When NaCoPuCl6 (space group P-31c) is calculated with r²SCAN+U, the shortest Co–Cl bond length is 2.47 Å, the shortest Pu–Cl bond length is 2.73 Å and the shortest Na–Cl bond length is 2.85 Å.

We ran r2SCAN on monoclinic RuNiSe$_4$ (space group P2$_1$/c) and found that its elastic stiffness C44 is 69.0 GPa, its elastic stiffness C55 is 59.9 GPa, its elastic stiffness C66 is 61.1 GPa, its elastic stiffness C15 is 11.9 GPa, its elastic stiffness C25 is 0.8 GPa and its elastic stiffness C35 is -6.4 GPa.

When KLi2SnF8 (space group P-1) is calculated with r2SCAN, the average volume per atom is 13.8 Å³/atom.

We ran r2SCAN on Ag3SeF (space group P21/c) and found that its avg. Bader vol. (Ag) is 17.8 Å^3, its avg. Bader vol. (Se) is 23.6 Å^3 and its avg. Bader vol. (F) is 12.4 Å^3.